DFT results

cubic Re3As7 in #229, (110) slab by DFT (r2SCAN) → surface energy γ 0.95 J/m^2
cubic FeTe2 in #205 by r²SCAN+rVV10 → enthalpy of formation -0.06 eV atom⁻¹ [experimental value: FeTe2 (ε, Pnnm): formation enthalpy = -17.3 kcal/mol, or -0.25 eV/atom (298 K)]
Pb2ZnTeO6 in R-3 by DFT (r2SCAN) → enthalpy of formation -1.30 eV atom⁻¹
Sr in 1000 nm of Ga21In15N36, doped to 1e18 cm⁻³ by SRH generation in a device model with HSE06 levels and capture coefficients → log₁₀ Jd -18.5 A/cm²
ZnAl2Rh2O7 in R3m, (10-14) surface by DFT (r2SCAN) (remark: may be polar) → surface energy γ 2.18 J/m^2
hexagonal LaNi2 in #191 by DFT (r2SCAN) → net magnetic moment μ 0.00 μ_B/atom
GaSb with Zn impurities at 10^18 cm⁻³, grown at 700 °C under conditions corresponding to 1 on a scale from anion-poor (0) to anion-rich (1) by r²SCAN (remark: in holes, at the solubility limit) → log₁₀(doping limit/cm⁻³) 20.80
cubic BeAlB in #216 by r²SCAN+rVV10 → calculated Eg 0.00 eV